Simulation summary

| Crystal | Symmetry | Functional | Density of states within about 0.4 eV of the Fermi level [states/eV per atom] |
|---|---|---|---|
| monoclinic PdNb2Se3S3 | Cm | r2SCAN | 0.165 |